According to DFT-HSE06, a defect pair of a Si monovacancy and a H interstitial in 4H-silicon carbide (remark: v_Si–H_i can rearrange into a lower defect; shallow levels aren't counted) has a highest stable charge state of 0 e and a lower limit of the stable charge-state range of -3 e.
At the DFT-HSE06 level, a defect pair of C replacing O and a H interstitial in monoclinic hafnium oxide (remark: C_O–H_i(+7) may not be converged; shallow levels aren't counted) shows a highest stable charge state of 7 e.